{"compound": "amorphous InGaZnO4 with a low mass density of 4.75 g cm⁻³", "system": "O atom (bonded to 1 In, 1 Ga and 1 Zn; 3.82 Å from the defect) at interstitial H (charge -1; as H on metal; nearest metals In at 1.8 Å, Ga at 2.8 Å, In at 3.1 Å, In at 3.1 Å and Zn at 3.2 Å)", "method": "r2SCAN", "remark": "such values missed their lab check; a learned potential made the glass; usually not the lowest form at this charge", "¹⁷O quadrupole coupling constant (C_Q) [MHz]": 3.25, "asymmetry parameter of the nuclear quadrupole interaction": 0.85}